## GeNbS4 in Pm
DFT-r2SCAN results
formation energy from the elements: -0.76 eV atom⁻¹

## MgZn(CN2)2 in C2/m
DFT-HSE06 results
formation energy from the elements: -0.32 eV atom⁻¹

## Li2CdMnF6 in R3
r2SCAN+U results
formation energy from the elements: -2.88 eV atom⁻¹

## Na2LiPS4 in I-42m
r2SCAN+rVV10 results
formation energy from the elements: -1.06 eV atom⁻¹

## niobium dioxide chloride in P21/m
HSE06+D3 results
formation energy from the elements: -2.30 eV atom⁻¹

## β-Zr2N2S
DFT-r2SCAN results
formation energy from the elements: -1.98 eV atom⁻¹

## ICl3 in P-1
rev-vdW-DF2 results
formation energy from the elements: -0.35 eV atom⁻¹
experiment: formation enthalpy = -89.5 kJ/mol (298 K)

## Sr6AgInN2 in P-6m2
DFT-r2SCAN results
formation energy from the elements: -0.56 eV atom⁻¹

## thorium oxytelluride in P4/nmm
rev-vdW-DF2 results
formation energy from the elements: -2.74 eV atom⁻¹

## CaCd2Sb2 in P-3m1
DFT-r2SCAN results
formation energy from the elements: -0.59 eV atom⁻¹

## UZr2C3 in Immm
DFT-r2SCAN results
formation energy from the elements: -0.76 eV atom⁻¹

## Tl4BSe3Br in R3m
DFT-PBEsol results
formation energy from the elements: -0.34 eV atom⁻¹

## Sm2CoAlO6 in R-3
r2SCAN+U results
formation energy from the elements: -3.12 eV atom⁻¹

## P4O7 in P1
DFT-HSE06 results
formation energy from the elements: -1.74 eV atom⁻¹

## LiInSb in F-43m
DFT (LDA) results
formation energy from the elements: -0.10 eV atom⁻¹

## Pt2CuSi in P4/mmm
DFT-r2SCAN results
formation energy from the elements: -0.35 eV atom⁻¹

## CdIn2I4 in I-42m
r2SCAN+rVV10 results
formation energy from the elements: -0.57 eV atom⁻¹

## CaAgI in P-3m1
r2SCAN+rVV10 results
formation energy from the elements: -0.95 eV atom⁻¹

## HfReN in P4/nmm
DFT-r2SCAN results
formation energy from the elements: -1.29 eV atom⁻¹

## HoMo6Se6S2 in R-3
r2SCAN+rVV10 results
formation energy from the elements: -0.92 eV atom⁻¹

## TiNb2Sn in P42/mmc
DFT-r2SCAN results
formation energy from the elements: -0.25 eV atom⁻¹

## NaBa2NH2 in P-3m1
r2SCAN+rVV10 results
formation energy from the elements: -0.53 eV atom⁻¹

## RbBi in P4/mmm
vdW-DF-cx results
formation energy from the elements: -0.33 eV atom⁻¹

## Cs2BiReO6 in Fm-3m
DFT-r2SCAN results
formation energy from the elements: -1.69 eV atom⁻¹

## Pb3Bi2Te6 in R-3m
r2SCAN+rVV10 results
formation energy from the elements: -0.39 eV atom⁻¹

## Ba2IrPdI in P-6m2
r2SCAN+rVV10 results
formation energy from the elements: -0.92 eV atom⁻¹

## double perovskite Sr2InSbO6
DFT-r2SCAN results
formation energy from the elements: -2.42 eV atom⁻¹

## wurtzite-stannite Li2CdGeS4
r2SCAN+rVV10 results
formation energy from the elements: -1.00 eV atom⁻¹

## CaAc2HfS6 in P21/c
DFT-r2SCAN results
formation energy from the elements: -2.33 eV atom⁻¹

## PtSn2 in Pnnm
DFT-r2SCAN results
formation energy from the elements: -0.41 eV atom⁻¹

## TlAlO2 in Fd-3m
DFT-HSE06 results
formation energy from the elements: -2.12 eV atom⁻¹

## Mo3NiB3 in Cmcm
DFT-r2SCAN results
formation energy from the elements: -0.51 eV atom⁻¹